DFT results

Within optB88-vdW, ZnRh2Ba2 in R-3m, #166 (biaxially strained by -2.4% in the (0001) plane) is found to have an average DOS within approximately ±0.2 eV of the Fermi level of 1.024 states/eV per atom.

Nb3TiC2P2 in P3m1, #156 was studied in r2SCAN+SOC, where its average DOS within approximately ±0.2 eV of the Fermi level equals 0.274 states/eV per atom.

Within MS-PBEl, L12 Ni3Ti in Pm-3m, #221 is found to have an average DOS within approximately ±0.2 eV of the Fermi level of 0.339 states/eV per atom and a mean Fermi velocity ⟨vF⟩ of 2.269 10⁵ m/s.

CoCu5 in P4/mmm (+0.75% uniaxial strain along [001]) was studied in TASK, where its average DOS within approximately ±0.2 eV of the Fermi level equals 0.406 states/eV per atom, its spin polarization ratio near the Fermi energy equals -41.98 % and its max. atomic spin moment ms equals 1.999 μB.

AuCo2Hf in P4/mmm, #123 was studied in DFT (PBEsol), where its average DOS within approximately ±0.2 eV of the Fermi level equals 0.565 states/eV per atom, its mean Fermi velocity ⟨vF⟩ equals 2.530 10⁵ m/s, its spin polarization ratio near the Fermi energy equals -82.80 %, its GH equals 112.0 GPa, its Young's modulus (Voigt–Reuss–Hill average) equals 284.9 GPa and its C11 equals 336.7 GPa.

Th2NiMgN4 in Pmm2, #25 was studied in DFT (PBEsol), where its average DOS within approximately ±0.2 eV of the Fermi level equals 0.254 states/eV per atom, its GH equals 33.70 GPa, its Young's modulus (Voigt–Reuss–Hill average) equals 91.79 GPa, its ν_VRH equals 0.362, its polycrystalline longitudinal sound velocity equals 4.267 km/s and its speed of sound (shear waves, polycrystal) equals 1.984 km/s.

Within optPBE-vdW, 1T-niobium(IV) selenide (+1.5% [1-100] uniaxial strain, lateral dimensions fixed) is found to have an average DOS within approximately ±0.2 eV of the Fermi level of 0.667 states/eV per atom, a mean Fermi velocity ⟨vF⟩ of 4.051 10⁵ m/s, an E_strained − E_unstrained of 1.544 meV atom⁻¹ and a σ (uniaxial, tension positive) of 1.586 GPa.

Within DFT-LDA, Ta2Hf in P-62m, #189 is found to have an average DOS within approximately ±0.2 eV of the Fermi level of 1.471 states/eV per atom.

V2MoC2 in R-3m, #166 (at the lattice parameters of ZrV2C2) was studied in vdW-DF-cx, where its average DOS within approximately ±0.2 eV of the Fermi level equals 0.891 states/eV per atom.

SnZnSr in P63/mmc, #194 was studied in DFT (PBEsol), where its average DOS within approximately ±0.2 eV of the Fermi level equals 0.264 states/eV per atom, its GH equals 31.37 GPa, its Young's modulus (Voigt–Reuss–Hill average) equals 75.52 GPa, its ν_VRH equals 0.204, its polycrystalline longitudinal sound velocity equals 3.900 km/s and its speed of sound (shear waves, polycrystal) equals 2.378 km/s.

Within optB88-vdW, Al5CuW4 in P4/mmm, #123 is found to have an average DOS within approximately ±0.2 eV of the Fermi level of 0.601 states/eV per atom.

Pb3AuBa in I4mm, #107 (at the lattice parameters of BaAuIn3) was studied in DFT-LDA, where its average DOS within approximately ±0.2 eV of the Fermi level equals 0.418 states/eV per atom.